Calculated properties

Within PET-OMat-S (machine-learned potential), ZrTiPt$_2$Se$_6$Te$_2$ (Cm) (remark: doubtful: it includes the strain energy of another functional's geometry) is found to have a formation energy referenced to the P3m1 phases of ZrPtSe$_3$Te and TiPtSe$_3$Te of 2.657 meV atom⁻¹.